First-principles data

| formula | space group | theory | (ρλ)_max (worst transport axis) [×10⁻¹⁶ Ω m²] |
|---|---|---|---|
| Ni7CaSr2B2 | R-3m | DFT (r2SCAN) | 61.0 |